DFT results

An Al-on-Ga antisite defect (AlGa) in ordered Ga$_{0.875}$Al$_{0.125}$As (space group No. 216) (at (0.0, 0.25, 0.25), Wyckoff 24g, synthesis conditions most conducive to this defect) was studied in r2SCAN with HSE06 band edges, where its defect formation energy at the valence band maximum (q = 0) equals 0.02 eV.